Computed values

FePdNi (Amm2)
functional: SevenNet-l3i5 (machine-learned potential)
Voigt–Reuss–Hill shear modulus: 47.40 GPa
isotropic Young's modulus in the Voigt–Reuss–Hill (VRH) scheme: 130.2 GPa
polycrystalline Poisson's ratio ν (Hill average): 0.373
speed of sound (longitudinal, polycrystalline): 4.918 km/s
transverse acoustic velocity vT in polycrystalline form: 2.213 km/s
Debye characteristic temperature from elastic data: 319.0 K

Pr2Zr2O5S2 (I4/mmm), at 5 GPa
functional: hybrid DFT (HSE06)
maximum local spin moment: 1.901 Bohr magnetons

C2N2O6S2 (C2/c), at 1.5 GPa
functional: r²SCAN+D3(BJ)
remark: doubtful
harmonic mean of the directional hole effective masses: 7.201 m_0

AsO (arsenic monoxide) (Cmc21), at 4.5 GPa
functional: OFR2
DOS near EF (about ±0.4 eV): 0.229 states/eV per atom

AgAuGa2Te8 (P-1)
functional: OFR2
remark: doubtful: it includes the strain energy of another functional's geometry
E_f: -0.09 eV per atom

alpha-tungsten(VI) oxide (P4/ncc)
functional: B3LYP
remark: doubtful: the cell's symmetry or starting geometry may have kept it from a lower structure
calculated minimum direct band gap: 2.097 eV
experiment: WO3 (P21/c): smallest direct gap = 3.5 eV (direct optical gap, photoelectrochemical)

RhCu3Al6 (P3m1)
functional: DFT (PBEsol)
B0: 125 GPa

C10H4N2S2 (P-1), +1% biaxial strain in the (010) plane
functional: HSE06+D3
lattice parameter a: 3.918 angstrom
unit-cell edge length b: 7.438 angstrom
c lattice constant: 8.225 angstrom
density ρ: 1.524 g/cm3
average nearest-neighbor distance: 1.235 angstrom
smallest first-neighbour distance of nitrogen: 1.158 angstrom

Mg3HgTeSe3 (Imm2)
functional: hybrid DFT (HSE06)
calculated band-gap energy: 1.48 eV

Ga4Al4AsPSb6 (Cm)
functional: DFT (PBEsol)
mean atomic volume: 27.1 Å^3/atom

ScVTa2O8 (P2), -1.5% biaxial strain in the (001) plane
functional: DFT (r2SCAN)
calculated band-gap energy: 0.68 eV

AsS2 (C2/m), at the lattice parameters of SbS2
functional: HSE06+D3
average nearest-neighbor distance: 2.146 angstrom
mean bond length between the As site and its 5 nearest neighbours: 2.566 angstrom